Simulation summary

Formula; Case; Method; Remark; Log10 of the forward rate constant in s⁻¹ (200 °C); Log10 of the forward rate constant in s⁻¹ (300 °C); Log10 of the forward rate constant in s⁻¹ (400 °C)
CCO(a) → CO(a) + C(a) on Mo(321) precovered with 18.9 × 10¹⁴ O atoms/cm²; 1.11 nm² cell; harmonic transition-state theory on rev-vdW-DF2; "this method missed its lab check on clean surfaces' barriers; the surface itself rearranges; the layer rearranges into a lower form than its reference; an adsorbed state may be short-lived; the layer has a lower arrangement that the search missed; counts from the reactant's rearranged layer; may include a further rebuilding of the surface"; -4.0; -1.0; 1.2